First-principles data

We ran DFT (r2SCAN) on Sc5ZrP6 (#12) and found that its smallest interatomic separation is 2.651 Å.
We ran hybrid DFT (HSE06) on LuSeO3F (#11) and found that its smallest interatomic separation is 1.660 Å.
When Zr2CoSi2 (#12) is calculated with DFT (r2SCAN), the smallest interatomic separation is 2.255 Å.
When AgCuNiSn (P21/m) is calculated with DFT (r2SCAN), the smallest interatomic separation is 2.576 Å.